Calculated properties

formula; space group; case; method; remark; computed band gap [eV]
hexagonal LuThB4; P6/mmm; -; PBEsol; -; 0.0
monoclinic IrI3F2; P2/m; spin-paired calculation; rev-vdW-DF2; -; 0.0
monoclinic SrGa2SbH2; Cm; -; G0W0 with spin-orbit coupling; -; 1.3
triclinic La2C2I; P-1; -; r2SCAN; -; 0.0
PtSnS; R3; -; HSE06; -; 1.2
monoclinic LiHgBS3; Cc; -; HSE06; -; 3.6
rhombohedral CsSiBr3; R3m; -; HSE06; -; 1.6
Ba2Nb5O9; P4/mmm; -; r2SCAN; -; 0.0
orthorhombic NaLiAg2O2; Ibam; -; HSE06; -; 2.1
cubic rubidium hexachloroplatinate; Fm-3m; -; HSE06; -; 3.2
tetragonal WSF4; I4mm; -; HSE06; -; 4.7
tetragonal NaCuZnTe2; I-4m2; -; HSE06; -; 1.4
CdInAlTe4; I-4; -; DD-RSH-CAM with spin-orbit coupling; -; 2.1
LiTbMo2O8; C2; -; r2SCAN; 4f levels left out; 3.6
tetragonal KF3; I4/mcm; -; G0W0 with spin-orbit coupling; -; 6.8
orthorhombic CsBi2F7; Cmm2; -; r2SCAN; -; 4.6